First-principles data

Ti3Sn (Pm-3m), -0.8% biaxial strain in the (001) plane by HSE12s → calculated electronic band gap 0.00 eV
O12 Re1 W3 (Cm, no. 8) by GGA-PBEsol → DOS near EF (about ±0.4 eV) 0.119 states/eV per atom
Ba1 Se1 (P63/mmc, no. 194) by mTASK → CBM effective mass 0.60 mₑ
Fe1 La2 O4 (I4/mmm, no. 139) by SevenNet-l3i5 (machine-learned potential) → volume 14.5 A^3/atom
As1 B4 N2 Sb1 (P-4m2, no. 115) by HSE06 hybrid DFT (remark: doubtful: it includes the strain energy of another functional's geometry) → ΔHf 0.41 eV per atom
Al (Pa-3) by SCAN+rVV10 (remark: doubtful) → DOS near EF (about ±0.2 eV) 0.398 states/eV per atom
Sc5RhAu4 (P4/mmm) by GGA-PBEsol → volume 18.3 A^3/atom
Ga3 Ti2 Zn1 (Cmmm, no. 65) by MACE-MPA-0 (machine-learned potential) → Voigt–Reuss–Hill shear modulus 68.43 GPa, VRH-averaged elastic modulus E 170.7 GPa, ν (Hill average) 0.248, speed of sound (longitudinal, polycrystalline) 5.548 km/s, polycrystalline shear wave velocity 3.213 km/s, Debye temperature (elastic) 426.2 K